Calculated properties

| Formula | Space group | Method | Theoretical band gap [eV] |
|---|---|---|---|
| In3Al2P4Sb | Cm | HSE06 | 1.59 |